DFT results

Task: estimate the HSE06@PBE result for KHF2 (I4/mcm, no. 140).
Answer: theoretical Eg 9.82 eV

Q: What does DFT (r2SCAN) give for Al4CuRu (P4/mmm, no. 123) (+2% biaxial strain in the (001) plane)?
A: The lattice strain Δd/d0 of the (001) planes is -0.840 %.

Q: What does HSE06@PBE give for GaTlSeTe (R3m, no. 160) (+3.6% shear strain between [1-100] and [0001]) (remark: doubtful: the step to a band edge, which was taken from another method's bands, may not hold here)?
A: The theoretical smallest direct gap is 0.189 eV.

Task: estimate the DFT (r2SCAN) result for cubic TiSnO3 (Pm-3m, no. 221).
Answer: hole effective mass (harmonic mean over directions) 0.370 m_0

Q: What does PET-OMat-S (machine-learned potential) give for MnFe2PtCo8 (Pmm2)?
A: The average volume per atom is 11.5 A^3/atom.

Q: What does SevenNet-l3i5 (machine-learned potential) give for ZrTaSe2Te2 (P2/m) (remark: doubtful: it relaxed to a cell whose proportions differ from the given one's by over 8%; without LO-TO splitting)?
A: The highest optical phonon frequency at Γ is 214 1/cm.

Q: What does hybrid DFT (HSE06) give for Ti2SnSrO6 (P4/mmm, no. 123) (at 2 GPa)?
A: The theoretical smallest direct gap is 2.665 eV.

When Al2BeO4 (Pnma) is measured, the band gap is 9.0 eV (approximate value).
Task: estimate the MS2 result for olivine-type Al2BeO4.
Answer: theoretical smallest direct gap 6.586 eV

Task: estimate the rSCAN result for WSnSe4 (P2/m, no. 10).
Answer: mean density of states in a window of roughly ±0.2 eV centred on EF 0.339 states/eV per atom

Task: estimate the DFT (PBEsol) result for Ge2Si3C3Sn2 (R3m, no. 160) (+1% biaxial strain in the (0001) plane).
Answer: elastic strain energy 2.401 meV per atom and mean in-plane stress σ∥ (positive = tensile) 2.306 GPa

Q: What does DFT (PBE) give for SnZn3MgO6 (R3m, no. 160) (+1% uniaxial strain along [1-100], other dimensions held) (remark: doubtful: the gap is so narrow that the bands may be inverted)?
A: The hole effective mass (harmonic mean over directions) is 0.465 m_0.

Q: What does DFT (PBE) give for an isolated sheet of SnO?
A: The ionization potential (IP) is 5.48 eV.